Relaxed structures from a DFT study of these cases:
- bis(cyclopentadienyl)nickel adsorbed on amorphous Si3N4 with 4.3 NH2 and 4.3 NH per nm²
- the reaction N-H* + NiCp2 → N-Ni(C5H5)* + CpH (NiCp2 = bis(cyclopentadienyl)nickel) on amorphous Si3N4 with 4.3 NH2 and 4.3 NH per nm²

They can include metastable forms and reference structures, such as a clean host or a free molecule. Learned potentials proposed many of the starting structures, and made any amorphous part.

A slab (C10H38N46NiSi31, net moment 2 μB), relaxed in r2SCAN+rVV10 with the first 39 atoms held:
126
Lattice="10.7284 0 0 0.5929 10.8538 0 0 0 30" pbc="T T F"
H 2.188 4.547 6
H 5.754 2.33 6.18
H 10.494 4.26 6.169
H 3.997 7.335 6.398
H 6.981 8.052 6.418
H 3.483 2.948 6.589
H 6.258 10.457 6.727
H 5.228 4.858 6.786
Si 1.007 4.578 6.898
H 1.956 8.568 7.009
H 10.335 1.802 7.178
N 3.734 6.919 7.282
Si 5.192 1.868 7.478
N 3.711 2.662 7.536
N 8.811 6.255 7.483
H 2.967 10.382 7.474
N 5.474 0.144 7.553
H 8.732 0.884 7.606
H 11.187 8.916 7.608
N 0.959 6.191 7.706
Si 7.428 7.49 7.714
N 8.138 0.096 7.828
Si 4.791 5.75 7.882
Si 2.231 7.385 7.867
N 10.335 8.554 8.019
N 1.193 3.546 8.276
Si 10.277 6.88 8.401
N 3.258 10.443 8.433
Si 10.619 2.415 8.501
N 6.178 6.616 8.522
Si 6.696 0.455 8.708
N 6.376 2.136 8.84
Si 2.89 3.427 8.774
Si 9.291 9.658 8.783
Si 8.696 4.95 8.914
N 7.897 8.588 8.904
N 9.094 3.269 8.985
N 3.942 4.813 9.137
N 2.371 7.853 9.543
Si 2.26 0.794 9.616
N 0.537 1.138 9.563
Si 3.484 9.261 9.629
Si 7.497 3.029 9.839
N 9.805 5.956 9.787
N 7.275 4.741 9.895
N 3.077 2.26 9.995
N 4.978 8.625 9.998
Si 6.637 8.917 10.037
Si 6.423 6.2 10.215
N 7.098 10.531 10.342
N 9.641 10.521 10.317
Si 3.916 5.098 10.823
N 3.425 10.558 10.808
Si 10.522 0.269 10.897
Si 1.962 7.068 11.097
N 7.035 7.591 11.098
N 5.012 6.284 11.248
N 2.289 5.347 11.263
N 7.787 2.459 11.459
Si 10.041 5.74 11.451
Si 8.418 10.344 11.511
Si 3.648 2.448 11.621
N 4.627 3.793 11.598
Si 4.699 7.944 11.614
N 0.967 9.681 11.6
N 10.529 4.112 11.842
N 11.106 7.058 11.751
N 3.033 7.992 12.14
N 4.737 1.27 12.238
N 10.474 1.349 12.275
Si 9.433 2.771 12.282
Si 4.376 10.707 12.263
Si 1.473 4.262 12.399
Si 10.636 8.578 12.41
N 8.957 8.867 12.378
Si 6.442 1.782 12.54
H 5.071 4.02 12.482
N 8.737 6.032 12.521
Si 7.916 7.512 12.543
N 2.217 2.69 12.576
N 5.26 9.278 12.587
Si 2.145 9.368 12.832
N 7.372 0.393 12.899
Si 1.264 1.398 13.231
H 8.518 5.293 13.18
N 2.941 10.831 13.318
H 5.77 9.122 13.449
H 7.799 10.673 13.714
N 6.179 2.875 13.829
N 8.99 3.198 13.91
N 1.642 5 13.944
N 0.857 8.818 13.863
H 1.404 5.98 14.012
N 7.028 7.639 14.033
H 6.92 3.441 14.212
H 6.348 6.909 14.216
H 8.578 2.43 14.432
H 5.376 2.761 14.426
H 9.817 3.482 14.428
H 0.921 8.188 14.648
N 0.776 1.847 14.828
H 1.318 4.486 14.752
H 7.627 7.727 14.848
H 9.826 6.2 14.934
H 9.376 9.792 14.885
H 10.706 1.338 15.189
H 1.523 1.782 15.509
C 9.827 6.238 16.015
C 9.312 9.829 15.962
H 7.139 9.532 16.401
H 7.678 5.905 16.525
H 1.248 6.604 16.519
H 0.724 10.088 16.518
C 10.959 6.448 16.849
C 8.146 9.682 16.763
C 10.424 9.987 16.834
C 8.69 6.084 16.855
Ni 9.531 8.058 17.177
C 8.539 9.747 18.128
C 9.119 6.203 18.205
C 10.521 6.427 18.201
C 9.946 9.94 18.172
H 7.886 9.647 18.981
H 8.488 6.144 19.078
H 0.414 6.576 19.071
H 10.548 10.009 19.065

A slab (C10H38N46NiSi31, net moment 2 μB), relaxed in r2SCAN+rVV10 with the first 39 atoms held:
126
Lattice="10.7284 0 0 0.5929 10.8538 0 0 0 30" pbc="T T F"
H 2.188 4.547 6
H 5.754 2.33 6.18
H 10.494 4.26 6.169
H 3.997 7.335 6.398
H 6.981 8.052 6.418
H 3.483 2.948 6.589
H 6.258 10.457 6.727
H 5.228 4.858 6.786
Si 1.007 4.578 6.898
H 1.956 8.568 7.009
H 10.335 1.802 7.178
N 3.734 6.919 7.282
Si 5.192 1.868 7.478
N 3.711 2.662 7.536
N 8.811 6.255 7.483
H 2.967 10.382 7.474
N 5.474 0.144 7.553
H 8.732 0.884 7.606
H 11.187 8.916 7.608
N 0.959 6.191 7.706
Si 7.428 7.49 7.714
N 8.138 0.096 7.828
Si 4.791 5.75 7.882
Si 2.231 7.385 7.867
N 10.335 8.554 8.019
N 1.193 3.546 8.276
Si 10.277 6.88 8.401
N 3.258 10.443 8.433
Si 10.619 2.415 8.501
N 6.178 6.616 8.522
Si 6.696 0.455 8.708
N 6.376 2.136 8.84
Si 2.89 3.427 8.774
Si 9.291 9.658 8.783
Si 8.696 4.95 8.914
N 7.897 8.588 8.904
N 9.094 3.269 8.985
N 3.942 4.813 9.137
N 2.371 7.853 9.543
Si 2.262 0.795 9.616
N 0.541 1.139 9.563
Si 3.485 9.26 9.629
Si 7.495 3.03 9.839
N 9.8 5.963 9.788
N 7.274 4.741 9.893
N 3.08 2.261 9.997
N 4.98 8.626 9.993
Si 6.639 8.919 10.039
Si 6.424 6.201 10.218
N 7.102 10.531 10.344
N 9.644 10.525 10.312
Si 3.916 5.097 10.821
N 3.426 10.559 10.809
Si 10.522 0.271 10.897
Si 1.963 7.067 11.096
N 7.025 7.595 11.109
N 5.01 6.282 11.246
N 2.29 5.344 11.265
N 7.785 2.461 11.461
Si 10.036 5.745 11.45
Si 8.427 10.337 11.509
Si 3.653 2.445 11.622
N 4.629 3.793 11.602
Si 4.71 7.945 11.61
N 0.963 9.686 11.61
N 10.525 4.111 11.82
N 11.112 7.052 11.761
N 3.035 7.997 12.127
N 4.742 1.268 12.241
N 10.475 1.356 12.271
Si 9.431 2.777 12.275
Si 4.38 10.705 12.262
Si 1.461 4.253 12.384
Si 10.641 8.574 12.423
N 8.966 8.862 12.365
Si 6.45 1.772 12.545
H 5.075 4.038 12.478
N 8.727 6.028 12.516
N 2.219 2.687 12.576
Si 7.918 7.514 12.553
N 5.256 9.276 12.589
Si 2.147 9.369 12.829
N 7.384 0.386 12.897
Si 1.264 1.392 13.226
H 8.578 5.326 13.233
N 2.946 10.83 13.318
H 5.804 9.126 13.431
H 7.853 10.67 13.721
N 6.197 2.829 13.864
N 9.006 3.22 13.904
N 1.599 4.949 13.948
N 0.872 8.807 13.875
N 7.058 7.685 14.043
H 1.271 5.891 14.098
H 6.865 3.514 14.178
H 3.421 6.82 14.24
H 6.334 7.025 14.305
H 8.54 2.489 14.429
H 5.322 2.823 14.359
H 9.846 3.466 14.418
H 1.003 8.137 14.619
H 1.415 4.359 14.747
N 0.78 1.803 14.84
H 7.633 7.875 14.853
H 10.686 1.298 15.145
C 3.921 6.967 15.185
H 1.516 1.622 15.513
H 3.868 9.185 15.456
H 4.394 4.88 15.8
C 4.161 8.213 15.829
C 4.453 5.938 16.008
H 10.905 6.439 15.981
C 0.713 6.65 16.895
C 4.841 7.951 17.049
H 0.654 8.878 17.018
Ni 2.88 6.992 17.061
C 5.024 6.545 17.16
C 0.947 7.935 17.455
H 1.287 4.612 17.601
C 1.29 5.68 17.758
H 5.143 8.686 17.779
H 5.486 6.031 17.989
C 1.666 7.758 18.667
C 1.877 6.364 18.855
H 2.009 8.545 19.322
H 2.403 5.908 19.68

A slab (C10H38N46NiSi31, net moment 2 μB), relaxed in r2SCAN+rVV10 with the first 39 atoms held:
126
Lattice="10.7284 0 0 0.5929 10.8538 0 0 0 30" pbc="T T F"
H 2.188 4.547 6
H 5.754 2.33 6.18
H 10.494 4.26 6.169
H 3.997 7.335 6.398
H 6.981 8.052 6.418
H 3.483 2.948 6.589
H 6.258 10.457 6.727
H 5.228 4.858 6.786
Si 1.007 4.578 6.898
H 1.956 8.568 7.009
H 10.335 1.802 7.178
N 3.734 6.919 7.282
Si 5.192 1.868 7.478
N 3.711 2.662 7.536
N 8.811 6.255 7.483
H 2.967 10.382 7.474
N 5.474 0.144 7.553
H 8.732 0.884 7.606
H 11.187 8.916 7.608
N 0.959 6.191 7.706
Si 7.428 7.49 7.714
N 8.138 0.096 7.828
Si 4.791 5.75 7.882
Si 2.231 7.385 7.867
N 10.335 8.554 8.019
N 1.193 3.546 8.276
Si 10.277 6.88 8.401
N 3.258 10.443 8.433
Si 10.619 2.415 8.501
N 6.178 6.616 8.522
Si 6.696 0.455 8.708
N 6.376 2.136 8.84
Si 2.89 3.427 8.774
Si 9.291 9.658 8.783
Si 8.696 4.95 8.914
N 7.897 8.588 8.904
N 9.094 3.269 8.985
N 3.942 4.813 9.137
N 2.371 7.853 9.543
Si 2.262 0.795 9.616
N 0.54 1.139 9.562
Si 3.485 9.26 9.629
Si 7.496 3.029 9.839
N 9.8 5.964 9.788
N 7.275 4.741 9.894
N 3.079 2.261 9.996
N 4.981 8.626 9.994
Si 6.639 8.918 10.04
Si 6.424 6.2 10.218
N 7.102 10.531 10.344
N 9.644 10.524 10.313
Si 3.916 5.097 10.822
N 3.426 10.559 10.808
Si 10.523 0.27 10.896
Si 1.963 7.067 11.097
N 7.027 7.594 11.109
N 5.01 6.282 11.247
N 2.29 5.344 11.265
N 7.786 2.46 11.46
Si 10.036 5.745 11.45
Si 8.426 10.337 11.51
Si 3.653 2.446 11.622
N 4.629 3.793 11.601
Si 4.709 7.945 11.61
N 0.964 9.684 11.607
N 10.524 4.11 11.817
N 11.112 7.053 11.761
N 3.036 7.997 12.128
N 4.742 1.269 12.24
N 10.476 1.355 12.27
Si 9.431 2.775 12.273
Si 4.381 10.705 12.261
Si 1.46 4.253 12.384
Si 10.641 8.575 12.424
N 8.966 8.862 12.366
Si 6.45 1.773 12.544
H 5.078 4.033 12.478
N 8.73 6.029 12.519
N 2.219 2.688 12.577
Si 7.919 7.514 12.554
N 5.258 9.277 12.589
Si 2.147 9.37 12.827
N 7.384 0.387 12.898
Si 1.265 1.393 13.225
H 8.574 5.323 13.23
N 2.947 10.831 13.317
H 5.797 9.125 13.436
H 7.849 10.667 13.72
N 6.195 2.841 13.855
N 9.007 3.216 13.902
N 1.59 4.95 13.948
N 0.872 8.81 13.873
N 7.056 7.681 14.044
H 1.26 5.891 14.099
H 6.879 3.502 14.185
H 3.434 6.789 14.256
H 6.329 7.02 14.297
H 8.552 2.478 14.429
H 5.339 2.806 14.381
H 9.846 3.472 14.414
H 1.007 8.143 14.62
H 1.414 4.358 14.747
N 0.781 1.804 14.839
H 7.633 7.85 14.858
H 10.686 1.299 15.145
C 3.901 6.964 15.212
H 3.838 9.189 15.421
H 1.517 1.623 15.513
C 4.115 8.227 15.831
H 4.356 4.895 15.906
H 10.826 6.516 15.911
C 4.403 5.959 16.085
C 0.62 6.717 16.836
H 0.582 8.944 16.965
Ni 2.792 7.037 17.054
C 4.75 8 17.082
C 4.931 6.599 17.239
C 0.857 7.997 17.405
H 1.157 4.67 17.546
C 1.167 5.738 17.706
H 5.025 8.757 17.801
H 5.364 6.109 18.097
C 1.545 7.808 18.632
C 1.736 6.411 18.82
H 1.88 8.588 19.298
H 2.238 5.946 19.654

A slab (C10H38N46NiSi31, net moment 2 μB), relaxed in r2SCAN+rVV10 with the first 39 atoms held:
126
Lattice="10.7284 0 0 0.5929 10.8538 0 0 0 30" pbc="T T F"
H 2.188 4.547 6
H 5.754 2.33 6.18
H 10.494 4.26 6.169
H 3.997 7.335 6.398
H 6.981 8.052 6.418
H 3.483 2.948 6.589
H 6.258 10.457 6.727
H 5.228 4.858 6.786
Si 1.007 4.578 6.898
H 1.956 8.568 7.009
H 10.335 1.802 7.178
N 3.734 6.919 7.282
Si 5.192 1.868 7.478
N 3.711 2.662 7.536
N 8.811 6.255 7.483
H 2.967 10.382 7.474
N 5.474 0.144 7.553
H 8.732 0.884 7.606
H 11.187 8.916 7.608
N 0.959 6.191 7.706
Si 7.428 7.49 7.714
N 8.138 0.096 7.828
Si 4.791 5.75 7.882
Si 2.231 7.385 7.867
N 10.335 8.554 8.019
N 1.193 3.546 8.276
Si 10.277 6.88 8.401
N 3.258 10.443 8.433
Si 10.619 2.415 8.501
N 6.178 6.616 8.522
Si 6.696 0.455 8.708
N 6.376 2.136 8.84
Si 2.89 3.427 8.774
Si 9.291 9.658 8.783
Si 8.696 4.95 8.914
N 7.897 8.588 8.904
N 9.094 3.269 8.985
N 3.942 4.813 9.137
N 2.371 7.853 9.543
Si 2.263 0.795 9.617
N 0.542 1.139 9.561
Si 3.487 9.26 9.63
Si 7.497 3.029 9.835
N 9.798 5.961 9.783
N 7.273 4.74 9.89
N 3.075 2.263 10
N 4.98 8.622 9.999
Si 6.638 8.919 10.039
Si 6.427 6.2 10.218
N 7.103 10.532 10.344
N 9.65 10.525 10.31
Si 3.922 5.094 10.825
N 3.432 10.559 10.808
Si 10.528 0.27 10.898
Si 1.964 7.07 11.099
N 7.031 7.595 11.106
N 2.303 5.349 11.291
N 5.017 6.278 11.254
Si 10.037 5.743 11.442
N 7.789 2.454 11.453
Si 8.432 10.339 11.505
Si 3.648 2.447 11.627
N 4.635 3.785 11.59
Si 4.708 7.942 11.618
N 0.972 9.689 11.616
N 11.105 7.062 11.727
N 10.523 4.102 11.792
N 3.038 7.99 12.144
N 4.739 1.269 12.251
N 10.478 1.357 12.271
Si 9.435 2.777 12.265
Si 4.376 10.704 12.269
H 5.133 3.992 12.45
Si 1.44 4.267 12.394
Si 10.646 8.572 12.413
N 8.971 8.867 12.357
Si 6.454 1.77 12.535
N 8.713 6.015 12.493
Si 7.935 7.515 12.539
N 2.22 2.703 12.592
N 5.253 9.273 12.6
Si 2.144 9.361 12.847
N 7.387 0.385 12.896
Si 1.266 1.398 13.231
H 8.628 5.343 13.247
N 2.942 10.831 13.321
H 5.828 9.127 13.423
H 7.859 10.668 13.719
N 6.219 2.873 13.819
N 9.023 3.232 13.896
N 1.348 5.036 13.937
N 0.864 8.782 13.874
H 4.772 5.503 14.022
H 1.924 5.859 14.055
N 7.11 7.699 14.055
H 6.946 3.489 14.151
H 8.62 2.479 14.443
H 5.425 2.794 14.43
H 9.859 3.54 14.386
H 6.565 6.923 14.413
H 0.976 8.046 14.558
H 1.477 4.428 14.734
N 0.781 1.821 14.838
H 7.732 8.005 14.793
C 4.368 5.615 15.018
H 10.698 1.309 15.163
H 4.476 7.819 15.354
H 1.521 1.677 15.515
H 3.817 3.521 15.584
H 8.155 5.314 15.596
C 4.188 6.842 15.714
C 3.865 4.569 15.841
C 7.659 5.285 16.555
H 7.181 3.118 16.788
Ni 5.508 5.504 16.846
C 3.376 5.149 17.041
C 3.58 6.553 16.965
C 7.157 4.12 17.192
H 7.655 7.424 17.209
C 7.399 6.395 17.406
H 3.34 7.271 17.733
H 2.942 4.614 17.872
C 6.589 4.506 18.436
C 6.74 5.913 18.569
H 6.107 3.851 19.145
H 6.399 6.512 19.399

A slab (C10H38N46NiSi31, net moment 2 μB), relaxed in r2SCAN+rVV10 with the first 39 atoms held:
126
Lattice="10.7284 0 0 0.5929 10.8538 0 0 0 30" pbc="T T F"
H 2.188 4.547 6
H 5.754 2.33 6.18
H 10.494 4.26 6.169
H 3.997 7.335 6.398
H 6.981 8.052 6.418
H 3.483 2.948 6.589
H 6.258 10.457 6.727
H 5.228 4.858 6.786
Si 1.007 4.578 6.898
H 1.956 8.568 7.009
H 10.335 1.802 7.178
N 3.734 6.919 7.282
Si 5.192 1.868 7.478
N 3.711 2.662 7.536
N 8.811 6.255 7.483
H 2.967 10.382 7.474
N 5.474 0.144 7.553
H 8.732 0.884 7.606
H 11.187 8.916 7.608
N 0.959 6.191 7.706
Si 7.428 7.49 7.714
N 8.138 0.096 7.828
Si 4.791 5.75 7.882
Si 2.231 7.385 7.867
N 10.335 8.554 8.019
N 1.193 3.546 8.276
Si 10.277 6.88 8.401
N 3.258 10.443 8.433
Si 10.619 2.415 8.501
N 6.178 6.616 8.522
Si 6.696 0.455 8.708
N 6.376 2.136 8.84
Si 2.89 3.427 8.774
Si 9.291 9.658 8.783
Si 8.696 4.95 8.914
N 7.897 8.588 8.904
N 9.094 3.269 8.985
N 3.942 4.813 9.137
N 2.371 7.853 9.543
Si 2.262 0.795 9.617
N 0.54 1.134 9.551
Si 3.49 9.261 9.629
Si 7.498 3.028 9.835
N 9.805 5.958 9.784
N 7.276 4.741 9.893
N 3.059 2.27 10.011
N 4.984 8.625 9.995
Si 6.641 8.92 10.04
Si 6.429 6.203 10.219
N 7.106 10.532 10.344
N 9.65 10.522 10.312
Si 3.931 5.097 10.824
N 3.434 10.56 10.805
Si 10.535 0.264 10.891
Si 1.973 7.082 11.106
N 7.03 7.599 11.111
N 5.017 6.285 11.248
N 2.322 5.357 11.332
N 7.796 2.442 11.443
Si 10.032 5.743 11.445
Si 8.433 10.333 11.507
Si 3.66 2.461 11.628
N 4.662 3.786 11.567
Si 4.717 7.95 11.616
N 0.975 9.676 11.593
N 10.527 4.108 11.83
N 11.112 7.054 11.75
N 3.045 8.006 12.138
N 4.742 1.273 12.236
N 10.514 1.356 12.259
Si 9.435 2.753 12.272
Si 4.381 10.711 12.264
H 5.181 3.988 12.416
Si 1.446 4.275 12.413
Si 10.648 8.58 12.42
N 8.972 8.859 12.362
Si 6.458 1.764 12.528
N 8.718 6.017 12.501
N 2.252 2.75 12.63
Si 7.925 7.512 12.555
N 5.257 9.282 12.598
Si 2.15 9.383 12.83
N 7.385 0.378 12.893
Si 1.287 1.426 13.24
H 8.609 5.338 13.247
N 2.943 10.851 13.307
H 5.836 9.144 13.421
H 1.066 6.097 13.701
H 7.87 10.672 13.726
N 6.198 2.866 13.801
H 4.26 5.291 13.765
N 8.977 3.138 13.895
N 0.878 8.818 13.864
N 1.275 5.136 13.979
N 7.064 7.671 14.046
H 6.894 3.5 14.159
H 8.46 2.387 14.342
H 6.365 6.978 14.291
H 5.359 2.814 14.35
H 0.413 4.83 14.438
H 9.813 3.251 14.464
H 0.984 8.164 14.628
N 0.796 1.922 14.811
C 4.222 5.519 14.819
H 4.043 7.743 14.814
H 7.655 7.814 14.855
H 0.198 1.282 15.318
H 1.544 2.232 15.419
C 4.076 6.819 15.371
H 8.652 5.332 15.571
H 9.862 7.72 15.668
H 4.247 3.507 15.819
Ni 2.292 5.613 15.76
C 4.19 4.582 15.889
C 9.578 5.557 16.081
C 10.219 6.801 16.116
C 10.366 4.636 16.786
C 0.705 6.67 16.842
C 4.023 6.685 16.788
H 10.139 3.59 16.94
C 4.09 5.317 17.105
H 1.272 7.497 17.248
C 0.794 5.302 17.271
H 3.904 7.493 17.495
H 1.426 4.934 18.067
H 4.034 4.891 18.095

A slab (C10H38N46NiSi31, net moment 2 μB), relaxed in r2SCAN+rVV10 with the first 39 atoms held:
126
Lattice="10.7284 0 0 0.5929 10.8538 0 0 0 30" pbc="T T F"
H 2.188 4.547 6
H 5.754 2.33 6.18
H 10.494 4.26 6.169
H 3.997 7.335 6.398
H 6.981 8.052 6.418
H 3.483 2.948 6.589
H 6.258 10.457 6.727
H 5.228 4.858 6.786
Si 1.007 4.578 6.898
H 1.956 8.568 7.009
H 10.335 1.802 7.178
N 3.734 6.919 7.282
Si 5.192 1.868 7.478
N 3.711 2.662 7.536
N 8.811 6.255 7.483
H 2.967 10.382 7.474
N 5.474 0.144 7.553
H 8.732 0.884 7.606
H 11.187 8.916 7.608
N 0.959 6.191 7.706
Si 7.428 7.49 7.714
N 8.138 0.096 7.828
Si 4.791 5.75 7.882
Si 2.231 7.385 7.867
N 10.335 8.554 8.019
N 1.193 3.546 8.276
Si 10.277 6.88 8.401
N 3.258 10.443 8.433
Si 10.619 2.415 8.501
N 6.178 6.616 8.522
Si 6.696 0.455 8.708
N 6.376 2.136 8.84
Si 2.89 3.427 8.774
Si 9.291 9.658 8.783
Si 8.696 4.95 8.914
N 7.897 8.588 8.904
N 9.094 3.269 8.985
N 3.942 4.813 9.137
N 2.371 7.853 9.543
Si 2.263 0.795 9.616
N 0.541 1.139 9.561
Si 3.486 9.26 9.629
Si 7.496 3.029 9.839
N 9.8 5.963 9.787
N 7.274 4.741 9.893
N 3.078 2.262 9.998
N 4.981 8.625 9.993
Si 6.639 8.919 10.04
Si 6.424 6.2 10.218
N 7.102 10.531 10.344
N 9.644 10.526 10.312
Si 3.916 5.096 10.822
N 3.428 10.559 10.808
Si 10.523 0.271 10.895
Si 1.964 7.067 11.097
N 7.027 7.594 11.109
N 5.01 6.281 11.246
N 2.291 5.343 11.267
Si 10.036 5.745 11.449
N 7.786 2.46 11.46
Si 8.427 10.338 11.509
Si 3.652 2.446 11.624
N 4.629 3.793 11.602
Si 4.71 7.944 11.611
N 0.965 9.686 11.605
N 10.525 4.111 11.818
N 0.384 7.052 11.76
N 3.037 7.997 12.128
N 4.742 1.269 12.241
N 10.477 1.357 12.269
Si 9.431 2.776 12.273
Si 4.382 10.705 12.261
Si 1.46 4.254 12.388
Si 10.642 8.575 12.42
N 8.968 8.863 12.362
Si 6.45 1.773 12.546
H 5.077 4.035 12.478
N 8.728 6.029 12.516
N 2.22 2.69 12.582
Si 7.92 7.515 12.553
N 5.259 9.276 12.589
Si 2.148 9.369 12.825
N 7.385 0.387 12.898
Si 1.265 1.392 13.226
H 8.577 5.324 13.23
N 2.948 10.831 13.316
H 5.806 9.129 13.432
H 7.85 10.667 13.72
N 6.196 2.836 13.86
N 9.006 3.217 13.902
N 0.872 8.808 13.871
N 1.586 4.954 13.953
N 7.065 7.687 14.047
H 1.235 5.888 14.102
H 6.873 3.509 14.181
H 3.419 6.808 14.303
H 6.332 7.035 14.303
H 8.543 2.484 14.427
H 5.331 2.818 14.372
H 9.845 3.466 14.417
H 1.009 8.132 14.609
N 0.773 1.79 14.841
H 1.411 4.358 14.75
H 7.65 7.847 14.856
H 10.669 1.291 15.132
C 3.901 7.011 15.247
H 3.888 9.245 15.367
H 1.499 1.595 15.521
C 4.152 8.294 15.81
H 4.318 4.963 16.018
H 10.875 6.491 16.041
C 4.392 6.032 16.153
H 0.583 9.047 16.769
C 0.659 6.822 16.933
Ni 2.819 7.196 17.097
C 4.797 8.103 17.061
C 4.947 6.706 17.274
C 0.871 8.171 17.329
H 5.099 8.882 17.745
H 1.233 4.897 17.907
C 1.223 5.976 17.925
H 5.38 6.241 18.147
C 1.564 8.157 18.568
C 1.781 6.801 18.938
H 1.887 9.025 19.122
H 2.293 6.459 19.824

A slab (C5H32N46NiSi31), relaxed in r2SCAN+rVV10 with the first 39 atoms held:
115
Lattice="10.7284 0 0 0.5929 10.8538 0 0 0 30" pbc="T T F"
H 2.188 4.547 6
H 5.754 2.33 6.18
H 10.494 4.26 6.169
H 3.997 7.335 6.398
H 6.981 8.052 6.418
H 3.483 2.948 6.589
H 6.258 10.457 6.727
H 5.228 4.858 6.786
Si 1.007 4.578 6.898
H 1.956 8.568 7.009
H 10.335 1.802 7.178
N 3.734 6.919 7.282
Si 5.192 1.868 7.478
N 3.711 2.662 7.536
N 8.811 6.255 7.483
H 2.967 10.382 7.474
N 5.474 0.144 7.553
H 8.732 0.884 7.606
H 11.187 8.916 7.608
N 0.959 6.191 7.706
Si 7.428 7.49 7.714
N 8.138 0.096 7.828
Si 4.791 5.75 7.882
Si 2.231 7.385 7.867
N 10.335 8.554 8.019
N 1.193 3.546 8.276
Si 10.277 6.88 8.401
N 3.258 10.443 8.433
Si 10.619 2.415 8.501
N 6.178 6.616 8.522
Si 6.696 0.455 8.708
N 6.376 2.136 8.84
Si 2.89 3.427 8.774
Si 9.291 9.658 8.783
Si 8.696 4.95 8.914
N 7.897 8.588 8.904
N 9.094 3.269 8.985
N 3.942 4.813 9.137
N 2.371 7.853 9.543
Si 2.264 0.796 9.616
N 0.542 1.137 9.555
Si 3.485 9.262 9.631
Si 7.498 3.028 9.84
N 9.795 5.965 9.781
N 7.278 4.742 9.9
N 3.077 2.262 10
N 4.981 8.626 9.994
Si 6.638 8.922 10.038
Si 6.425 6.202 10.217
N 7.106 10.533 10.345
N 9.652 10.526 10.311
Si 3.927 5.088 10.827
N 3.427 10.56 10.81
Si 10.533 0.272 10.897
Si 1.968 7.064 11.101
N 7.023 7.598 11.112
N 2.306 5.34 11.293
N 5.015 6.279 11.252
Si 10.027 5.748 11.437
N 7.793 2.452 11.456
Si 8.435 10.338 11.505
Si 3.648 2.45 11.628
N 4.648 3.781 11.588
Si 4.712 7.945 11.61
N 0.965 9.684 11.611
N 11.106 7.052 11.735
N 10.505 4.112 11.793
N 3.04 7.995 12.131
N 4.735 1.269 12.251
N 10.501 1.361 12.263
Si 9.444 2.756 12.27
Si 4.371 10.706 12.273
Si 1.429 4.254 12.381
Si 10.647 8.569 12.415
N 8.972 8.862 12.359
Si 6.455 1.764 12.542
H 5.126 3.989 12.459
N 8.741 6.041 12.53
Si 7.924 7.526 12.55
N 2.216 2.717 12.585
N 5.246 9.274 12.601
Si 2.141 9.361 12.834
N 7.388 0.378 12.894
H 8.487 5.302 13.173
Si 1.28 1.399 13.268
N 2.935 10.823 13.325
H 5.828 9.139 13.421
H 7.909 10.684 13.738
N 6.221 2.874 13.822
N 9.069 3.171 13.923
N 0.875 8.764 13.868
N 1.268 4.964 13.969
H 0.564 5.702 13.953
N 7.073 7.697 14.053
H 7.039 3.301 14.242
H 9.819 3.727 14.322
H 5.087 5.154 14.266
H 6.432 6.97 14.344
H 8.958 2.356 14.518
H 5.459 2.705 14.461
H 1.015 8.029 14.548
H 3.684 7.446 14.55
H 7.681 7.915 14.832
N 0.853 1.668 14.91
C 4.506 5.433 15.132
H 0.824 2.627 15.229
Ni 2.464 5.136 15.246
C 3.742 6.664 15.294
H 1.399 1.111 15.552
C 4.282 4.661 16.276
H 4.654 3.668 16.475
C 3.15 6.674 16.587
H 2.551 7.462 17.014
C 3.397 5.402 17.14
H 3.003 5.035 18.077
